First-principles data

clean Rh(111), band of the symmetric Rh-Al stretch of Al bonded to two C and three Rh (mixed with the motion of the slab's own bonds; one mode per cell) at the reacting site before the step Cl* + AlMe2* → AlMe2Cl (earlier: AlMe2Cl monomer dissociates at its bond to Cl), 1.0 nm² cell / rev-vdW-DF2 / ⟨d⟩ of the stretching bonds 2.467 angstrom
baddeleyite (ZrO2), Bi substitutional on Zr, charge 0, spin 1/2, about C1 symmetry, nucleus: O with 3 Zr at 2.16 to 2.27 Å and 1 Bi at 2.28 Å, 2.28 Å from the atom with the most spin / HSE06 (remark: this charge is never the stable one) / ¹⁷O A_iso -26.8 MHz / anisotropic ¹⁷O hyperfine coupling constant b (A∥ = a + 2b) -16.2 MHz / CQ(¹⁷O) -2.09 MHz / ηQ 0.24 / net spin within the atom's Voronoi cell 0.099 electrons / net s-electron spin within the atom's projector augmented-wave sphere 0.004 electrons
m-HfO2, Lu–Sn defect pair (Lu_Hf–Sn_Hf), charge 0, spin 1/2, about C1 symmetry / PBEsol on HSE06 geometries / spin population summed over all Hf atoms -0.02 electrons / spin population summed over all Lu atoms 0.02 electrons / spin population summed over all O atoms 1.00 electrons / spin population summed over all Sn atoms 0.00 electrons
bixbyite In2O3 (Ia-3), C on O's site next to interstitial H, net spin 1 μB at charge +2 and 0 μB at charge +1 / r²SCAN (remark: it has rearranged away from the named sites; one charge is never the lowest (negative U); from an extrapolated curve; such values missed their lab check) / energy released on relaxing charge state +1 from the equilibrium geometry of charge state +2 to its own 0.79 eV / Huang-Rhys parameter for charge state +1, from the relaxed geometry of charge state +2 23
GaP (#216), vacant Ga site at the P-core 30° Shockley partial dislocation, Burgers vector 1/6⟨112⟩, line along ⟨110⟩, glide plane (111), core structure: glide set, with its core atoms paired along the line, one defect per 15.4 Å of line / r²SCAN (remark: this method missed its lab check in Si; a neighbour fills the vacancy at the core or in the bulk) / defect–dislocation binding energy for q = 0, positive for attraction 1.53 eV
4H-SiC, P–vacancy defect pair (P_Si–V_Si), on the hexagonal site of Si and the quasi-cubic site of Si, net spin 3 μB at charge 0 and 2 μB at charge -1, in a metastable form at charge -1 / HSE06 + one-dimensional multiphonon theory (remark: the spin is unsure; from an extrapolated curve; other routes probably dominate; such values missed their lab check badly, and real capture can be far faster) / σn (direct multiphonon, 300 K, q = 0) 4.8e-21 cm² / σn (direct multiphonon, 150 K, q = 0) 4.3e-21 cm² / σn (direct multiphonon, 450 K, q = 0) 8.3e-21 cm² / direct multiphonon rate coefficient for electron capture at T = 300 K into the defect with initial charge q = 0 9.4e-14 cm³/s / local Arrhenius activation energy of the electron-capture cross-section σn at about 300 K, trap charge 0 before capture 0.02 eV
GaN (P63mc) with Al on 2.78% of the Ga sites (1.2×10²¹ cm⁻³), periodic array of neutral dopants, at the undoped r2SCAN lattice, no spin-orbit coupling / TASK on r²SCAN geometries (remark: not checked against measurements) / number of itinerant carriers in the host bands per dopant 0.00
reaction of CuI with SiH2Cl2 to form Cu(SiHCl2) and HI in the gas phase / transition-state theory with Eckart tunneling on PBE0-D3(BJ)//ωB97X-D3(BJ) (remark: not checked against measurements) / decadic logarithm of the reaction rate constant in cm³ per molecule per second at 100 °C in the high-pressure limit -22.7 / decadic logarithm of the reaction rate constant in cm³ per molecule per second at 200 °C in the high-pressure limit -20.1 / decadic logarithm of the reaction rate constant in cm³ per molecule per second at 300 °C in the high-pressure limit -18.7 / decadic logarithm of the reaction rate constant in cm³ per molecule per second at 400 °C in the high-pressure limit -17.7
clean GaSb(110), etch step (*Sb)2GaF → the surface without it + GaF(g) (GaF leaving; once the site has reacted with 1 HF), 1.58 nm² cell / r²SCAN+rVV10 (remark: not checked against measurements) / ΔE to the separated products 1.70 eV / energy of the desorbed gaseous product relative to its adsorbed state 1.07 eV
amorphous oxide of Ga and Zn in the atomic ratio 2:1, O atom (bonded to 3 Ga; 3.35 Å from the defect) at an O vacancy (charge 0; the missing O was bonded to 2 Ga and 1 Zn; nearest metals Ga at 1.7 Å, Zn at 1.7 Å, Ga at 2.4 Å, Ga at 3.2 Å and Ga at 3.5 Å) / r²SCAN (remark: not checked against measurements; a learned potential made the glass; with the core hole its sign may differ) / initial-state oxygen 1s core-electron binding energy minus its mean value in the film without defects 0.21 eV / defect-induced initial-state shift in the O 1s binding energy of the same atom -0.33 eV
reaction SiH3Cl* → SiH2Cl* + H* on Si-terminated PtSi(011) (axes b < a < c) precovered with 6.3 Cl per nm², 1.58 nm² cell / rev-vdW-DF2 (remark: not checked against measurements; the surface itself rearranges) / reaction energy with each species adsorbed separately -0.03 eV
amorphous In-Ga-Zn oxide (In:Ga:Zn = 1:1:4), Zn atom (bonded to 4 O at 1.93 to 2.09 Å) (the lower in coupling of 2 such), defect-free, quenched sample 6 / HSE06 on r²SCAN geometries (remark: such values missed their lab check; a learned potential made the glass) / ⁶⁷Zn quadrupolar coupling constant C_Q -20.4 MHz
am-InGaZnO4 with a surface OH concentration of 6.9 per nm², surface O atom (bonded to Ga, and to Al of the adsorbate; accepting an H bond from O; 1.2 Å below the adsorbate-free surface's top heavy atom) beside the adsorbed product of the step O-H* + O-AlEt2* → (O)2AlEt* + C2H6 (earlier: AlEt3 monomer binds at O-H and loses Et as C2H6), coverage 0.86 per nm² / r²SCAN on r²SCAN+rVV10 geometries (remark: one small patch, and a learned potential made the glass; the surface is metastable, as it has a lower form; the product may have lower forms) / ground-state Bader charge of O -1.46 e / Q_Bader of O (final state, incl. core-hole charge) -0.85 e
diamond cubic Si, substitutional Au impurity, charge -1 / HSE06 (partly with r²SCAN force constants) + T-matrix (remark: not checked against measurements; rough, as its electronic state depends on the k-points; the force constants are rough) / ν_res, lowest resonant scattering frequency of phonons, sharp or broad, from phase shifts 1.8 THz
Ge (Fd-3m), ordered alloy with Be on 1 of 16 Ge sites, neutral Ge15Be cell of symmetry F-43m, in shear on (111) along [11-2], other stresses relaxed / r²SCAN / normal strain εn across the shear plane at γ = 42% -0.7 %
Ti2AlC (#194), Ni diffusing by the vacancy mechanism, on Al's site, paired with a vacancy of Al / r²SCAN / m_Ni at the TS 0 Bohr magnetons / relaxation volume ΔV_rel at the transition state -1.5 Å3 / nearest nickel-aluminum distance at the transition state 2.48 angstrom / nearest nickel-titanium distance at the transition state 2.72 angstrom
hexagonal BN, Al–Be defect pair (Al_B–Be_B), at the measured lattice, charge 0, spin 1/2, about C1 symmetry, nucleus: N with 2 B at 1.42 Å and 1 Al at 1.77 Å, 2.7 Å from the atom with the most spin / HSE06 / ¹⁴N principal hyperfine coupling constant (smallest in magnitude) 3.74 MHz / ¹⁴N HFC principal value Aii (second largest in magnitude) 3.84 MHz / ¹⁴N hyperfine A-tensor eigenvalue with the largest absolute value 13.3 MHz / core-polarization correction to the ¹⁴N Fermi-contact hyperfine coupling -2.95 MHz
α-Al2O3 (#167), Ca–H defect pair (Ca_Al–H_i), charge -1, spin 1/2, about C1 symmetry, nucleus: O with 3 Al at 1.81 to 1.93 Å, 1 H at 1.98 Å and 1 Ca at 2.08 Å, 1.98 Å from the atom with the most spin / PBEsol on HSE06 geometries (remark: this charge is never the stable one) / ¹⁷O A_iso -49.7 MHz / anisotropic ¹⁷O hyperfine coupling constant b (A∥ = a + 2b) -9.50 MHz / CQ(¹⁷O) 3.50 MHz / net spin within the atom's Voronoi cell 0.056 electrons
amorphous In-Ga-Zn oxide (In:Ga:Zn = 1:3:2), H atom (neighbours Ga at 1.60 Å (which has 3 O), Zn at 1.82 Å (3 O); nearest O at 2.54 and 2.64 Å) at an O vacancy with one H 2.2 Å away (charge -1; as H on metal; the missing O was bonded to 3 Ga; the metals nearest to the vacant site are Ga at 1.6 Å, Ga at 1.6 Å, Ga at 2.5 Å, Ga at 3.2 Å and Ga at 3.3 Å) / r²SCAN (remark: such values missed their lab check, which had only other elements; a learned potential made the glass; metals trap two of the electrons, and in HSE06 such forms are almost never as stable as charge +1) / ²H quadrupole coupling constant C_Q 0.072 MHz / asymmetry parameter η of the electric field gradient tensor 0.32
substitutional F at one S site next to a vacant S site in the same S plane of freestanding single-layer 2H-WS2 / HSE06 (remark: such values missed their lab check) / transition level ε(+1/0) measured from the VBM 0.95 eV / donor ionization energy (+1/0) 1.41 eV / absolute (+1/0) transition level (vacuum level = 0) -5.17 eV / acceptor ionization energy (0/-1) 1.96 eV / transition level ε(0/-1) measured down from the CBM 0.40 eV / absolute (0/-1) transition level (vacuum level = 0) -4.15 eV
clean Mo(110), N atom (bonded to 2 C and Si) of intact adsorbed SiH2(NMe2)2, coverage 0.89 per nm² / r²SCAN on r²SCAN+rVV10 geometries / ground-state Bader charge of N -1.56 e / Q_Bader of N (final state, incl. core-hole charge) -1.33 e / change in adsorbate Bader electron population from the ground state to the core-hole state (overestimates electron transfer) 0.58
gaseous Rh(acac)3, name: tris(acetylacetonato)rhodium / G0W0@ωB97X-D3(BJ)//ωB97X-D3(BJ) (remark: not checked against measurements) / BE of occupied level 1 (levels counted from the highest, degeneracies grouped) 7.9 eV / BE of occupied level 2 (levels counted from the highest, degeneracies grouped) 8.4 eV / BE of occupied level 3 (levels counted from the highest, degeneracies grouped) 8.5 eV / BE of occupied level 4 (levels counted from the highest, degeneracies grouped) 9.1 eV / BE of occupied level 5 (levels counted from the highest, degeneracies grouped) 9.5 eV / BE of occupied level 6 (levels counted from the highest, degeneracies grouped) 10.1 eV
polar orthorhombic Hf0.5Zr0.5O2 (S.G. 29, Pca21), 3.12% O site vacancies, uncompensated, (111) film at +2% biaxial strain, one quasi-random Hf16Zr16O62 cell, uniform polarization reversal through the tetragonal structure / HSE06 on r²SCAN+rVV10 geometries (remark: the tetragonal structure is distorted) / computed bandgap energy (at the transition state) 1.9 eV
wurtzite Zn0.67Mg0.33O doped with Al (4.17% of cation sites), charge-compensated by cation vacancies (2.08% of cation sites), stress-free, one quasi-random Zn29Mg16Al2O48 cell, uniform polarization reversal through the layered hexagonal structure / r²SCAN+rVV10 / average volume per cation in the transition-state structure 22.36 Å3 / c/a ratio in the transition-state geometry 1.351 / computed bandgap energy (at the transition state) 2.1 eV
ordered Mg0.125Zn0.875Se (#216), W at an interstitial site, an ordered alloy, with the pure elements as reservoirs / rev-vdW-DF2 with HSE06 band edges (remark: a lower state may be missing; not checked against measurements) / defect formation energy at mid-gap 5.20 eV / stable charge state q at midgap EF 2 e
the reaction SiH2Cl2* → SiH2Cl* + Cl* on Ni/Si-terminated NiSi(111) precovered with 1.9 dmap per nm², 1.54 nm² cell, dmap: 1-dimethylamino-2-propoxide / optB88-vdW//rev-vdW-DF2 (remark: the same calculation in rev-vdW-DF2 missed its lab check on clean surfaces' barriers; an adsorbed state may be short-lived; only a state on top of the layer, and a chemisorbed one may have been missed; the layer has a lower arrangement that the search missed; the barrier may be too high, as the path starts above the reactants' lowest state; only an estimate, as no saddle converged) / forward activation barrier from the adsorbed reactant 0.58 eV
gaseous Hf(NMe2)2(OH), name: bis(dimethylamido)(hydroxo)hafnium / binary-encounter-Bethe (BEB) theory on G0W0 levels//ωB97X-D3(BJ) (remark: not checked against measurements) / electron-impact ionization rate constant (Maxwellian EEDF, Te = 2 eV) 2.2e-15 m³/s / electron-impact ionization rate constant (Maxwellian EEDF, Te = 3 eV) 1e-14 m³/s / electron-impact ionization rate constant (Maxwellian EEDF, Te = 5 eV) 4.7e-14 m³/s / electron-impact ionization rate constant (Maxwellian EEDF, Te = 10 eV) 2e-13 m³/s
CoSi (P213), free-standing 0.62 nm thick (110) film, 12 atomic layers, both faces Si-terminated and cut 0.58 Å above the next Co/Si layer, with 3.7 O atoms/nm² adsorbed in an ordered layer on the top face / PBEsol on rescaled r²SCAN geometries (remark: functionals differ widely on its moments) / max. site magnetic moment 0.21 Bohr magnetons / lowest site magnetic moment (largest moment taken as positive) -0.11 Bohr magnetons / sum of local magnetic moments per 17-atom cell 0.22 Bohr magnetons
gaseous WHCl2, name: dichlorohydridotungsten / G0W0@ωB97X-D3(BJ)//ωB97X-D3(BJ) (remark: not checked against measurements) / BE of occupied level 1 (levels counted from the highest, degeneracies grouped) 8.3 eV / BE of occupied level 2 (levels counted from the highest, degeneracies grouped) 9.1 eV / BE of occupied level 3 (levels counted from the highest, degeneracies grouped) 9.4 eV / BE of occupied level 4 (levels counted from the highest, degeneracies grouped) 12.0 eV / BE of occupied level 5 (levels counted from the highest, degeneracies grouped) 12.4 eV / BE of occupied level 6 (levels counted from the highest, degeneracies grouped) 12.8 eV
Ta vacancy transport along the (10-13) twin in WC-structured TaN / r²SCAN (remark: not checked against measurements) / Em along [1-210] 2.41 eV / Em along [30-3-2] 3.35 eV / lowest activation energy for migration along the boundary minus that in the bulk 0.35 eV / migration barrier in the easiest direction minus the bulk's, plus the segregation energy -0.94 eV
clean Ir(111), ordered monolayer of the thiol C11H25NS (R-SH → RS* + ½ H2, R = 11-aminoundecyl), 5.24 molecules per nm², 1 per cell / r²SCAN+rVV10 on rev-vdW-DF2 geometries (remark: not checked against measurements) / Φ_bare 5.64 eV
hydroxyl-covered anatase TiO2(001) with a terminal OH density of 4.7 × 10¹⁴ cm⁻², surface O atom (bonded to Ti, and to Si of the adsorbate; accepting an H bond from O; 0.1 Å above the adsorbate-free surface's top heavy atom) beside the adsorbed product of the step O-H* + SiH2(NEt2)2 → O-SiH2(NEt2)* + HNEt2, coverage 0.78 per nm² / r²SCAN on r²SCAN+rVV10 geometries (remark: the real surface's full reconstruction is left out; the product may have lower forms) / ground-state Bader charge of O -1.38 e / Q_Bader of O (final state, incl. core-hole charge) -0.85 e